{"compound": "Ti4Si2CN", "space_group": "P-3m1, #164", "system": "Ga_Si center, 1 in every 8 substituted", "method": "MS-B86bl", "remark": "doubtful: it includes the strain energy of another functional's geometry", "ΔE_sub [eV]": -0.08}
{"compound": "Cr3Ge", "space_group": "Pm-3n", "system": "Mn substituting for Ge, 1 in 8", "method": "SevenNet-l3i5 (machine-learned potential)", "ΔE_sub [eV]": 0.56}
{"compound": "AgCd2AlO4", "space_group": "I-42m, #121", "system": "Bi_Cd center, 1 in every 8 substituted", "method": "DFT-r2SCAN", "ΔE_sub [eV]": 0.99}
{"compound": "Ti3Ni4", "space_group": "R-3, #148", "system": "La_Ti center, 1 in every 12 substituted", "method": "DFT-PBEsol", "ΔE_sub [eV]": 1.29}